Crystal & Symmetry & Method & Size of the spin moment per neptunium atom with spin-orbit interaction included [μB] & Total spin magnetic moment with spin-orbit coupling [μB per formula unit] \\
\hline
monoclinic lead neptunium chloride Pb2NpCl8 & C2/m, #12 & r2SCAN+rVV10 & 2.69 & 2.87 \\